C54 titanium digermanide (Fddd, #70), uniaxial strain ε = -1.5% along [001] by DFT (r2SCAN) → frequency of the lowest Γ-point optical mode (negative values denote imaginary frequencies) 96.13 cm⁻¹
BaIrO6Sn (P312, #149) by DFT (r2SCAN) (remark: not the ground state) → frequency of the lowest Γ-point optical mode (negative values denote imaginary frequencies) 88.70 cm⁻¹
CoTa2 (I4/mcm, #140) by hybrid DFT (HSE06) → frequency of the lowest Γ-point optical mode (negative values denote imaginary frequencies) 66.40 cm⁻¹
Ba2LaAsO6 (C2/m) by r2SCAN+D3(BJ)-ATM → frequency of the lowest Γ-point optical mode (negative values denote imaginary frequencies) 66.42 cm⁻¹, mean high-frequency relative permittivity 4.194, long-wavelength refractive index n∞ averaged over polarisation directions 2.048
SrYAuSTe2 (Cmcm), on the lattice of SrLaAuSTe2 by DFT (r2SCAN) → frequency of the lowest Γ-point optical mode (negative values denote imaginary frequencies) -32.52 cm⁻¹
BaSrCuO2Se (I4/mmm), +1.5% biaxial strain in the (001) plane by DFT (r2SCAN) → frequency of the lowest Γ-point optical mode (negative values denote imaginary frequencies) 81.39 cm⁻¹
Cu2Se2Sr (P-3m1, #164) by SevenNet-0 (machine-learned potential) → frequency of the lowest Γ-point optical mode (negative values denote imaginary frequencies) 34.60 cm⁻¹
P3PbSbSn2Zn (P1, #1), (100)-plane biaxial strain: -1% by DFT (r2SCAN) → frequency of the lowest Γ-point optical mode (negative values denote imaginary frequencies) 54.49 cm⁻¹
Cu2Sr (I4_1/amd, #141) by PET-MAD-S 1.6 (machine-learned potential) → frequency of the lowest Γ-point optical mode (negative values denote imaginary frequencies) 90.68 cm⁻¹
Ti2Rh4Ni2B (I4/mmm) by SevenNet-l3i5 (machine-learned potential) → frequency of the lowest Γ-point optical mode (negative values denote imaginary frequencies) -30.36 cm⁻¹
Ti3Zn (Pm-3n, #223) by hybrid DFT (HSE06) → frequency of the lowest Γ-point optical mode (negative values denote imaginary frequencies) 122.7 cm⁻¹
zinc(II) oxide, (10-10)-plane biaxial strain: -1.2% by MACE-MPA-0 (machine-learned potential) → frequency of the lowest Γ-point optical mode (negative values denote imaginary frequencies) 91.45 cm⁻¹
As2Fr4Zn (R-3m, #166) by rVV10 → frequency of the lowest Γ-point optical mode (negative values denote imaginary frequencies) 23.61 cm⁻¹
CoMnP4 (P2/m, #10) by DFT (r2SCAN) → frequency of the lowest Γ-point optical mode (negative values denote imaginary frequencies) 194.1 cm⁻¹
ordered HgS0.8Se0.2 (Cm, #8) by SevenNet-0 (machine-learned potential) → frequency of the lowest Γ-point optical mode (negative values denote imaginary frequencies) 21.05 cm⁻¹
FePdSc2 (P4/mmm, #123) by hybrid DFT (HSE06) → frequency of the lowest Γ-point optical mode (negative values denote imaginary frequencies) 147.1 cm⁻¹
Tl3NbO4 (Imm2), at 6 GPa by DFT (PBEsol) → frequency of the lowest Γ-point optical mode (negative values denote imaginary frequencies) 23.89 cm⁻¹, mean high-frequency relative permittivity 6.637, long-wavelength refractive index n∞ averaged over polarisation directions 2.576
CuSn (P6/mmm) by vdW-DF2 → frequency of the lowest Γ-point optical mode (negative values denote imaginary frequencies) -27.26 cm⁻¹
TiZrCu2 (P4mm) by DFT (r2SCAN) → frequency of the lowest Γ-point optical mode (negative values denote imaginary frequencies) 152.2 cm⁻¹
ordered Ge0.75Si0.25C (Pm, #6) by DFT (PBEsol) → frequency of the lowest Γ-point optical mode (negative values denote imaginary frequencies) 110.9 cm⁻¹
BrFr2I3Tl2 (Pm, #6), uniaxial strain ε = -1% along [001] by DFT (r2SCAN) → frequency of the lowest Γ-point optical mode (negative values denote imaginary frequencies) 10.61 cm⁻¹
CoZr3 (Cmcm, #63), [010]–[001] shear strain: +0.75% by DFT (r2SCAN) → frequency of the lowest Γ-point optical mode (negative values denote imaginary frequencies) 67.20 cm⁻¹
Bi2CsF7 (Cmmm, #65), under 7.5 GPa pressure by DFT (r2SCAN) → frequency of the lowest Γ-point optical mode (negative values denote imaginary frequencies) -133.3 cm⁻¹, mean high-frequency relative permittivity 2.852, long-wavelength refractive index n∞ averaged over polarisation directions 1.689
Cs4Li4Te3S (I4mm) by PET-MAD-S 1.6 (machine-learned potential) → frequency of the lowest Γ-point optical mode (negative values denote imaginary frequencies) 36.70 cm⁻¹
barium trisulfide (Aea2, #41), uniaxial strain ε = +2.4% along [010] by DFT (PBEsol) → frequency of the lowest Γ-point optical mode (negative values denote imaginary frequencies) 47.03 cm⁻¹
AlCoMn2 (F-43m, #216), [110]–[001] shear strain: +4.5% by CHGNet 0.3.0 (machine-learned potential) → frequency of the lowest Γ-point optical mode (negative values denote imaginary frequencies) 139.4 cm⁻¹
CdInPSe (R3m, #160) by GAM → frequency of the lowest Γ-point optical mode (negative values denote imaginary frequencies) 46.83 cm⁻¹
ordered ZrW0.5Mo0.5 (P4mm, #99) by DFT (PBEsol) → frequency of the lowest Γ-point optical mode (negative values denote imaginary frequencies) 108.5 cm⁻¹, phonon-limited basal-plane resistivity at 300 K 18.30 μΩ-cm, phonon-limited electrical resistivity ρc at 300 K 28.44 μΩ-cm, electron-phonon coupling constant λ 0.560, electron mean free path at 300 K 4.733 nm
ClLa2O (R-3m, #166) by MACE-MPA-0 (machine-learned potential) → frequency of the lowest Γ-point optical mode (negative values denote imaginary frequencies) 83.71 cm⁻¹
YLu2F3Br6 (C2/m), -0.5% uniaxial strain along [001] by PET-OMAD-S+D3(BJ) (machine-learned potential) → frequency of the lowest Γ-point optical mode (negative values denote imaginary frequencies) 32.23 cm⁻¹
LaTlSe2 (R-3m) by DFT (r2SCAN) → frequency of the lowest Γ-point optical mode (negative values denote imaginary frequencies) 40.37 cm⁻¹
CaClNSr (R3m, #160) by DFT (PBEsol) → frequency of the lowest Γ-point optical mode (negative values denote imaginary frequencies) 115.2 cm⁻¹, mean high-frequency relative permittivity 4.824, κl,avg (300 K) 4.093 W/m-K, phonon thermal conductivity perpendicular to the c-axis at 300 K 5.049 W/m-K, κL,c(300 K) 2.181 W/m-K, mean κ_lat of the monoisotopic crystal at T = 300 K 4.169 W/m-K